Calculated properties

Formula  System  Theory  Remark  Result
amorphous SiO2 film surface with an areal OH density of 4.1/nm²  tricarbonyl(trimethylenemethane)ruthenium adsorbed on a full inhibitor layer of (dimethylamino)dimethyl(3,3,3-trifluoropropyl)silane (bound by SiMe2(C2H4CF3)(NMe2) + H* → SiC5H10F3* + C2H7N; 2.1 per nm²), less one molecule per cell,, surface cell area 1.45 nm²  transition-state theory on r²SCAN+rVV10  not checked against measurements; one patch of a glass that a learned potential made; the slab has a lower form; with estimated vibrations  Arrhenius activation energy of molecular desorption (250 °C) 0.54 eV; log10 of the prefactor of molecular desorption in s⁻¹ (250 °C) 17.6; log10 of the rate constant of molecular desorption in s⁻¹ (150 °C) 11.0; log10 of the rate constant of molecular desorption in s⁻¹ (250 °C) 12.3
bare Cu(111)  bis(ethylcyclopentadienyl)ruthenium adsorbed on a full inhibitor layer of 1,2-ethanedithiol (bound by ethanedithiol → C2H5S2* + ½ H2; 6.1 per nm²), less one molecule per cell,, 1.48 nm² cell  transition-state theory on rev-vdW-DF2//r²SCAN+rVV10  not checked against measurements; the reference layer relaxed to a lower form; with estimated vibrations  Arrhenius activation energy of molecular desorption (250 °C) 0.64 eV; log10 of the rate constant of molecular desorption in s⁻¹ (150 °C) 10.6; log10 of the rate constant of molecular desorption in s⁻¹ (250 °C) 12.1; log10 of the rate constant of molecular desorption in s⁻¹ (350 °C) 13.1
amorphous HfO2 film surface with an areal OH density of 6.7/nm²  dicarbonyl(cyclopentadienyl)cobalt adsorbed, surface cell area 1.19 nm²  transition-state theory on rev-vdW-DF2//r²SCAN+rVV10  not checked against measurements; one patch of a glass that a learned potential made  Arrhenius activation energy of molecular desorption (250 °C) 0.68 eV; log10 of the rate constant of molecular desorption in s⁻¹ (150 °C) 9.8; log10 of the rate constant of molecular desorption in s⁻¹ (250 °C) 11.4; log10 of the rate constant of molecular desorption in s⁻¹ (350 °C) 12.4; log10 of the rate constant of molecular desorption in s⁻¹ (450 °C) 13.1
clean Co(0001)  trichloro(cyclopentadienyl)hafnium adsorbed, surface cell area 0.84 nm²  transition-state theory on rev-vdW-DF2//r²SCAN+rVV10  this method missed its lab check on desorption  Arrhenius activation energy of molecular desorption (250 °C) 1.64 eV; log10 of the rate constant of molecular desorption in s⁻¹ (150 °C) -1.3; log10 of the rate constant of molecular desorption in s⁻¹ (250 °C) 2.5; log10 of the rate constant of molecular desorption in s⁻¹ (350 °C) 5.0; log10 of the rate constant of molecular desorption in s⁻¹ (450 °C) 6.8
clean Ru(0001)  tetrakis(dimethylamido)hafnium adsorbed on a full inhibitor layer of p-toluidine (bound by toluidine → C7H8N* + ½ H2; 1.9 per nm²), less one molecule per cell,, surface cell area 1.57 nm²  transition-state theory on optB88-vdW//r²SCAN+rVV10  not checked against measurements; with estimated vibrations  Arrhenius activation energy of molecular desorption (250 °C) 2.01 eV; log10 of the rate constant of molecular desorption in s⁻¹ (150 °C) -0.4; log10 of the rate constant of molecular desorption in s⁻¹ (250 °C) 4.2; log10 of the rate constant of molecular desorption in s⁻¹ (350 °C) 7.3
bare W(110)  MoO2Cl2 adsorbed on a full inhibitor layer of ethanol (bound by EtOH → C2H5O* + ½ H2; 6.7 per nm²), less one molecule per cell,, 1.48 nm² cell  transition-state theory on rev-vdW-DF2//r²SCAN+rVV10  not checked against measurements; it binds more strongly between the inhibitors; the adsorbed precursor is ionized, so this holds only at about one per cell; the reference layer relaxed to a lower form; with estimated vibrations  Arrhenius activation energy of molecular desorption (400 °C) 0.56 eV; log10 of the rate constant of molecular desorption in s⁻¹ (250 °C) 11.0; log10 of the rate constant of molecular desorption in s⁻¹ (400 °C) 12.2; log10 of the rate constant of molecular desorption in s⁻¹ (550 °C) 13.0
Mo native oxide, modeled as a-MoO3 with 4.1 OH/nm²  tricarbonyl(trimethylenemethane)ruthenium adsorbed on a full inhibitor layer of aniline (bound by aniline + OH* → C6H6N* + H2O; 2.7 per nm²), surface cell area 1.46 nm²  transition-state theory on HSE06-D3(BJ)//r²SCAN+rVV10  not checked against measurements; one patch of a glass that a learned potential made; with estimated vibrations  Arrhenius activation energy of molecular desorption (250 °C) 0.75 eV; log10 of the rate constant of molecular desorption in s⁻¹ (150 °C) 8.6; log10 of the rate constant of molecular desorption in s⁻¹ (250 °C) 10.3; log10 of the rate constant of molecular desorption in s⁻¹ (350 °C) 11.5
amorphous Si3N4 surface with 4.3 NH2 nm⁻² and 4.3 NH nm⁻²  Mo(CO)6 adsorbed on a full inhibitor layer of octylphosphonic acid (bound by OctPO3H2 + NH2* → PC8H18O3* + NH3; 4.3 per nm²), less one molecule per cell,, surface cell area 1.16 nm²  transition-state theory on optB88-vdW//r²SCAN+rVV10  not checked against measurements; one patch of a glass that a learned potential made; the reference layer relaxed to a lower form; the slab has a lower form; with estimated vibrations  Arrhenius activation energy of molecular desorption (250 °C) 0.55 eV; log10 of the rate constant of molecular desorption in s⁻¹ (150 °C) 9.8; log10 of the rate constant of molecular desorption in s⁻¹ (250 °C) 11.1; log10 of the rate constant of molecular desorption in s⁻¹ (350 °C) 11.9
clean TiN (100) facet  MoCl5 adsorbed on a full inhibitor layer of benzaldehyde (bound by benzaldehyde → benzaldehyde*; 2.2 per nm²), surface cell area 1.78 nm²  transition-state theory on r²SCAN+rVV10  not checked against measurements; with estimated vibrations  Arrhenius activation energy of molecular desorption (400 °C) 4.42 eV; log10 of the prefactor of molecular desorption in s⁻¹ (400 °C) 19.3; log10 of the rate constant of molecular desorption in s⁻¹ (250 °C) -23.3; log10 of the rate constant of molecular desorption in s⁻¹ (400 °C) -13.8; log10 of the rate constant of molecular desorption in s⁻¹ (550 °C) -7.8
hydroxylated w-ZnO(0001) with 5.6 bridging OH nm⁻²  bis(ethylcyclopentadienyl)ruthenium adsorbed on a full inhibitor layer of (dimethylamino)trimethylsilane (bound by SiMe3(NMe2) + H* → SiC3H9* + C2H7N; 2.8 per nm²), less one molecule per cell,, surface cell area 1.44 nm²  transition-state theory on r²SCAN+rVV10  not checked against measurements; the polar slab has an unscreened field; with estimated vibrations  Arrhenius activation energy of molecular desorption (250 °C) 0.92 eV; log10 of the prefactor of molecular desorption in s⁻¹ (250 °C) 18.2; log10 of the rate constant of molecular desorption in s⁻¹ (150 °C) 7.2; log10 of the rate constant of molecular desorption in s⁻¹ (250 °C) 9.4; log10 of the rate constant of molecular desorption in s⁻¹ (350 °C) 10.8
Si0.5Ge0.5(100)-(2×1) slab with one H adsorbed on each atom of the surface dimers  bis(ethylcyclopentadienyl)ruthenium adsorbed, surface cell area 1.22 nm²  transition-state theory on r²SCAN+rVV10  not checked against measurements; one random arrangement of the alloy  Arrhenius activation energy of molecular desorption (250 °C) 0.55 eV; log10 of the prefactor of molecular desorption in s⁻¹ (250 °C) 17.2; log10 of the rate constant of molecular desorption in s⁻¹ (150 °C) 10.6; log10 of the rate constant of molecular desorption in s⁻¹ (250 °C) 11.9; log10 of the rate constant of molecular desorption in s⁻¹ (350 °C) 12.7
amorphous WO3 with 4.1 × 10¹⁴ OH/cm² (model of W native oxide)  HfCl4 adsorbed on a full inhibitor layer of butylphosphonic acid (bound by BuPO3H2 + OH* → PC4H10O3* + H2O; 1.4 per nm²), less one molecule per cell,, surface cell area 1.46 nm²  transition-state theory on r²SCAN+rVV10  not checked against measurements; one patch of a glass that a learned potential made; with estimated vibrations  Arrhenius activation energy of molecular desorption (250 °C) 1.15 eV; log10 of the prefactor of molecular desorption in s⁻¹ (250 °C) 17.3; log10 of the rate constant of molecular desorption in s⁻¹ (150 °C) 3.5; log10 of the rate constant of molecular desorption in s⁻¹ (250 °C) 6.1; log10 of the rate constant of molecular desorption in s⁻¹ (350 °C) 7.9
rutile SnO2(110) bearing 4.7 on-top (terminal) OH and 4.7 bridging OH per square nanometre  tricarbonyl(trimethylenemethane)ruthenium adsorbed on a full inhibitor layer of (dimethylamino)trimethylsilane (bound by SiMe3(NMe2) + H* → SiC3H9* + C2H7N; 2.3 per nm²), less one molecule per cell,, surface cell area 1.29 nm²  transition-state theory on r²SCAN+rVV10  not checked against measurements; sensitive to the slab's thickness; with estimated vibrations  Arrhenius activation energy of molecular desorption (250 °C) 0.60 eV; log10 of the prefactor of molecular desorption in s⁻¹ (250 °C) 17.6; log10 of the rate constant of molecular desorption in s⁻¹ (150 °C) 10.4; log10 of the rate constant of molecular desorption in s⁻¹ (250 °C) 11.8; log10 of the rate constant of molecular desorption in s⁻¹ (350 °C) 12.7
clean Mo(110)  Mo(CO)6 adsorbed on a full inhibitor layer of acetic acid (bound by AcOH → C2H3O* + O* + ½ H2; 3.9 per nm²), surface cell area 1.54 nm²  transition-state theory on optB88-vdW//r²SCAN+rVV10  not checked against measurements; with estimated vibrations  Arrhenius activation energy of molecular desorption (250 °C) 0.58 eV; log10 of the rate constant of molecular desorption in s⁻¹ (150 °C) 9.5; log10 of the rate constant of molecular desorption in s⁻¹ (250 °C) 10.9; log10 of the rate constant of molecular desorption in s⁻¹ (350 °C) 11.7